Calculated properties

r2SCAN predicts that silver aluminum oxide (Ag3AlO4) (P-43n, No. 218) has a calculated band gap Eg of 0.0 eV.